Simulation summary

According to HSE06, Be₂Zn₄SSe₅ (P3m1) has a computed largest E_g near the Fermi energy of 2.867 eV and a computed E_LUMO − E_HOMO of 2.867 eV.
According to r2SCAN, LaSF (Pnma) has an a of 6.931 Å, a b-axis length of 4.215 Å and a c-axis lattice parameter of 9.293 Å.
At the AM05 level, tin-site bismuth (Bi_Sn) in Sn₆SiO₈ (I4̄m2) (1 in every 12 substituted) shows a computed largest E_g near the Fermi energy of 0.558 eV and a computed E_LUMO − E_HOMO of 0.000 eV.
At the BLYP level, molybdenum-site vanadium in NbMoCr₄ (F4̄3m) (1 in every 4 substituted) (remark: doubtful: it includes the strain energy of another functional's geometry) shows a ΔE_sub of -0.20 eV.
At the PBEsol+SOC level, a (001) film of Fe4Co3 (about 10 Å thick ({100} on the underlying cubic axes)) shows a vacuum work function of 4.08 eV.
According to HSE06, Y₃Ru₂Al₉ (Immm) has a density of electronic states g(E) within roughly 0.4 eV on either side of the Fermi level of 0.307 states/eV per atom.
According to HSE06, the (001) surface plane of ScSe₂ (C2/m) (thickness t = 15.7 Å) has an EA of 4.12 eV.
At the r2SCAN+rVV10 level, a neutral sulfur-on-manganese antisite (S_Mn) in Mn₂SCl₂ (C2/m) (30-site supercell, all Δμ = 0 relative to the elemental phases) shows an energy of formation of 4.32 eV.
According to PBEsol, the (11-20) surface of BaGaSnH (P3m1) (11.3 Å film) has an ionization potential of 3.79 eV.
At the PBEsol level, the (001) surface of RuSeTe (P21/c) (12.3 Å film) (remark: doubtful: the gap is so narrow that the bands may be crossed or inverted) shows a computed VBM–CBM gap of 0.09 eV.
According to PBEsol, ZrTi3Ni8 (Immm) has a formation energy of -0.40 eV per atom.
According to rVV10, a two-dimensional structure of SnZnSe₂ (P6₃mc) (thickness of 3 layers) has a computed min. direct gap of 0.549 eV.